cubic Al6GaBP8 (F-43m) | SevenNet-l3i5 (machine-learned potential) | aggregate compressional wave velocity VP 7.731 km s⁻¹ | aggregate shear-wave velocity VS 4.235 km s⁻¹ | Debye temperature ΘD from the average sound velocity 524.7 K
InGa3As2Sb2 (Fmm2) | PET-MAD-S 1.6 (machine-learned potential) | aggregate compressional wave velocity VP 4.156 km s⁻¹ | aggregate shear-wave velocity VS 2.386 km s⁻¹ | Debye temperature ΘD from the average sound velocity 262.5 K
K3NaTeSeO6 (P3) | DFT-PBEsol | aggregate compressional wave velocity VP 3.612 km s⁻¹ | aggregate shear-wave velocity VS 1.952 km s⁻¹ | Debye temperature ΘD from the average sound velocity 249.0 K
monoclinic Ga4AlSb2As3 (Cm) | MACE-MPA-0 (machine-learned potential) | aggregate compressional wave velocity VP 4.323 km s⁻¹ | aggregate shear-wave velocity VS 2.395 km s⁻¹ | Debye temperature ΘD from the average sound velocity 268.5 K